Calculated properties

Within PET-OMat-S (machine-learned potential), ordered KI0.75Cl0.25 (Im-3m, No. 229) is found to have a bulk modulus B of 13 GPa.
Within DFT-PBEsol, a (11-20) thin film of InN (~7 Å thick) is found to have an EA of 4.9 eV.
A neutral magnesium vacancy defect (VMg) in ordered Mg0.75Zn0.25O (Pm-3m, No. 221) (32 atoms per supercell) was studied in PBE+D3(BJ)+U (remark: doubtful), where its total magnetic moment per cell equals 2 Bohr magnetons.
the CsCl-type CoTi(110) surface (12.7 Å slab) was studied in DFT-r2SCAN (remark: doubtful), where its DOS within ~0.2 eV of E_F equals 0.573 states/eV per atom, its spin polarisation of the electronic states near the Fermi level equals 31.07 % and its largest local magnetic moment (spin contribution) equals 1.403 Bohr magnetons.
Within DFT-r2SCAN, PtHg2GaPb2 (R-3m, No. 166) is found to have a DOS within ~0.4 eV of E_F of 0.350 states/eV per atom.
Within DFT (LDA), a sheet of CrPS4 (C2/m) (2 layers) is found to have an EA of 5.2 eV.
Within DFT-r2SCAN, the CuCrS2(11-20) surface (R3m, No. 160) (6.9 Å slab) is found to have an E_vac − E_VBM of 5.0 eV.
the LaYO3(11-20) surface (P3m1, No. 156) (7.6 Å slab) was studied in PW91 (remark: doubtful: it includes the strain energy of another functional's geometry), where its surface energy equals 1.2 J/m2.